With MACE-MPA-0 (machine-learned potential), we obtain for rhombohedral Ru₂IrCo₄ (#160) a bulk modulus B of 245 GPa.